Computed values

According to r²SCAN, an O atom (bonded to 4 Zn; 3.56 Å from the defect) at interstitial H (charge +1; as a hydroxyl; nearest metals Ga at 2.5 Å, Ga at 2.6 Å, Ga at 2.7 Å, In at 2.8 Å and Zn at 2.8 Å) in non-crystalline InGaZnO4 formed by cooling at 270 kelvin per picosecond (remark: not checked against measurements; a learned potential made the glass; without the cell's charged background, about 0.2 eV higher per unit of positive charge; with the core hole its sign may differ) has an initial-state O 1s binding energy relative to the average for oxygen in the defect-free film of -0.77 eV and a change in the atom's initial-state O 1s binding energy on introducing the defect of 0.02 eV.